DFT results

With r²SCAN with half a core hole, we obtain for an O atom (neighbours Zn at 1.98 Å (which has 4 O), In at 2.03 Å (4 O), In at 2.13 Å (6 O); 2.42 Å from the defect) at an O vacancy (charge +2; the missing O was bonded to 1 In, 1 Ga and 2 Zn; nearest metals Zn at 2.1 Å, Zn at 2.3 Å, In at 2.5 Å, Zn at 3.0 Å and Ga at 3.1 Å) in non-crystalline InGaZnO$_4$ formed by cooling at 3 kelvin per picosecond (remark: such values missed their lab check; a learned potential made the glass; includes a lasting rearrangement of the glass) an O K-edge onset energy relative to that of the same atom in the defect-free cell of -0.48 eV and an O K-edge absorption centroid shift relative to the same atom without the defect of -0.62 eV.